cementite-type Cr3C(010) on tetragonal TaRu(110), fit 2 was studied in r2SCAN+rVV10, where its work of separation equals 5.67 J/m², its shortest distance across equals 2.34 Å and its contact potential equals -0.274 eV.

Fm-3m YSe(100) on F-43m InAs(100) was studied in r2SCAN+rVV10 (remark: this method failed a lab check: work of separation), where its work of separation equals 0.962 J/m².

Within r2SCAN+rVV10, cubic NiAl(110) on body-centered cubic W(110) is found to have a work of separation of 4.42 J/m², a shortest distance across of 2.59 Å and a contact potential of -0.214 eV.

Within r2SCAN+rVV10, cubic TiN(100) on rhombohedral Ba3Nb2O8(0001) (remark: this method failed a lab check: work of separation) is found to have a work of separation of 0.584 J/m².

Within r2SCAN+rVV10, P-6m2 WC(11-20) on C2/m NbAs2(10-1) is found to have a work of separation of 2.15 J/m², a shortest distance across of 1.95 Å and a contact potential of -0.333 eV.

Fm-3m Rb2Te(111) on P21/c La2SiO5(100) was studied in r2SCAN+rVV10, where its work of separation equals 0.564 J/m², its shortest distance across equals 2.75 Å and its interface dipole equals -0.760 eV.

Within r2SCAN+rVV10, zircon TbVO4(100) on scheelite HfGeO4(112) is found to have a work of separation of 1.77 J/m², a shortest distance across of 1.80 Å and an interface dipole of -0.362 eV.

tetragonal GeO2(101) on orthorhombic GdAlO3(110), fit 2 was studied in r2SCAN+rVV10, where its work of separation equals 2.15 J/m², its shortest distance across equals 1.79 Å and its interface dipole equals 1.40 eV.

Within r2SCAN+rVV10, cubic TiRu(110) on cubic AlP(110) (remark: this method failed a lab check: work of separation) is found to have a work of separation of 2.96 J/m².

Within r2SCAN+rVV10, Pnma YFeO3(110) on P42/mnm TiO2(101) is found to have a work of separation of 1.81 J/m², a shortest distance across of 1.90 Å and an interface dipole of -1.17 eV.

orthorhombic VB(001) on hexagonal AuSn(10-10) was studied in r2SCAN+rVV10, where its work of separation equals 2.45 J/m², its shortest distance across equals 2.14 Å and its contact potential equals -0.308 eV.

Within r2SCAN+rVV10, P63/mmc C(0001) on Fm-3m LaH2(111) is found to have a work of separation of 0.678 J/m², a shortest distance across of 2.64 Å and a contact potential of 1.62 eV.

Within r2SCAN+rVV10, hexagonal ZrB2(10-11) on hexagonal Sc2O2S(0001) (remark: this method failed a lab check: work of separation) is found to have a work of separation of 1.26 J/m².

fcc Ni(111) on CrSi2-type TaGe2(0001) was studied in r2SCAN+rVV10, where its work of separation equals 3.89 J/m², its shortest distance across equals 2.25 Å and its contact potential equals 0.413 eV.

Within r2SCAN+rVV10, Fm-3m Pt(111) on Pm-3m PrMg(111) is found to have a work of separation of 4.19 J/m², a shortest distance across of 2.71 Å and a contact potential of 3.36 eV.

body-centered cubic Nb(110) on A-Nd2O3(0001) was studied in r2SCAN+rVV10 (remark: this method failed a lab check: work of separation), where its work of separation equals 1.76 J/m².

rhombohedral CdCN2(01-12) on cubic InP(110) was studied in r2SCAN+rVV10, where its work of separation equals 0.562 J/m², its shortest distance across equals 1.78 Å and its interface dipole equals -0.587 eV.

face-centered cubic Rh(100) on B1 LiF(100) was studied in r2SCAN+rVV10 (remark: this method failed a lab check: work of separation), where its work of separation equals 0.645 J/m².

cubic BaMoO3(100) on body-centered cubic W(110) was studied in r2SCAN+rVV10, where its work of separation equals 3.11 J/m², its shortest distance across equals 2.11 Å and its contact potential equals -1.79 eV.

MAX-phase V2GaC(0001) on tetragonal HgCdTe2(100) [zincblende (110)] was studied in r2SCAN+rVV10 (remark: this method failed a lab check: work of separation), where its work of separation equals 2.35 J/m².

Within r2SCAN+rVV10, hexagonal LaCu2(10-11) on hexagonal WB2(0001) is found to have a work of separation of 3.40 J/m², a shortest distance across of 2.46 Å and a contact potential of -2.02 eV.

Within r2SCAN+rVV10, hexagonal TaS2(0001) on rutile-type RuO2(101) is found to have a work of separation of 0.423 J/m², a shortest distance across of 2.63 Å and a contact potential of 0.787 eV.

R-3m KBiS2(10-11) on Fd-3m Si(100), fit 3 was studied in r2SCAN+rVV10, where its work of separation equals 1.13 J/m², its shortest distance across equals 2.13 Å and its interface dipole equals -2.04 eV.

Within r2SCAN+rVV10, thortveitite-type In2Si2O7(110) on cubic PbTiO3(100) is found to have a work of separation of 1.28 J/m², a shortest distance across of 2.06 Å and an interface dipole of 0.225 eV.

tetragonal Si3Ge(210) [diamond structure (310)] on cubic KMgF3(100), fit 3 was studied in r2SCAN+rVV10, where its work of separation equals 0.351 J/m², its shortest distance across equals 1.76 Å and its interface dipole equals 1.43 eV.

P6/mmm TaB2(10-12) on F-43m CdSe(110), fit 3 was studied in r2SCAN+rVV10 (remark: this method failed a lab check: work of separation), where its work of separation equals 1.67 J/m².

Within r2SCAN+rVV10, Cmcm ZrSi2(021) on Fddd Sc2S3(001) (remark: this method failed a lab check: work of separation) is found to have a work of separation of 0.770 J/m².

orthorhombic Ca3SiO(100) on cubic ZnSe(110) was studied in r2SCAN+rVV10, where its work of separation equals 1.42 J/m², its shortest distance across equals 2.26 Å and its interface dipole equals -2.62 eV.

Within r2SCAN+rVV10, Pm-3m TiRu(111) on Fm-3m Au(111) is found to have a work of separation of 3.37 J/m², a shortest distance across of 2.61 Å and a contact potential of -0.910 eV.

Within r2SCAN+rVV10, I41/amd Sn(101) on Pm-3m NdZn(111), fit 4 is found to have a work of separation of 2.20 J/m², a shortest distance across of 2.75 Å and a contact potential of 1.97 eV.

P63/mmc NbSe2(0001) on F-43m BeSe(100), fit 3 was studied in r2SCAN+rVV10 (remark: this method failed a lab check: work of separation), where its work of separation equals 0.383 J/m².

Within r2SCAN+rVV10, orthorhombic Y3Ge5(001) on monoclinic Sc2Si2O7(110) (remark: this method failed a lab check: work of separation) is found to have a work of separation of 0.653 J/m².